## surface-hydroxylated m-ZrO₂(1̄11) (4.5 OH_br/nm²), surface Zr atom (bonded to 6 O, and to F of the adsorbate; 1.5 Å below the adsorbate-free surface's top heavy atom) beside reacted XeF2 (split into Xe (with no bond to the surface) and 2 × F (on Zr)), adsorbate coverage of 0.75 per nm²
r²SCAN+rVV10 results
remark: other products may be lower
length of the shortest zirconium–oxygen bond: 2.08 angstrom
longest Zr–O bond: 2.35 angstrom
interatomic distance of the Zr-F bond (substrate to adsorbate): 2.00 angstrom